With MS-B86bl, we obtain for monoclinic W₂RuIr [#12] (remark: doubtful: it includes the strain energy of another functional's geometry) a formation energy referenced to the Pmma phases of WIr and WRu of -11.59 meV per atom.